Crystal & Symmetry & Case & Method & Surface energy per unit area [J/m^2] \\
\hline
Ga3AlBAs5 & Cm & (010) surface, 7.7 Å film & DFT-r2SCAN & 0.69 \\